Computed values

vdW-DF-C09 gives PtNiGe2Si2 (R-3m) a calculated energy gap of 0.00 eV.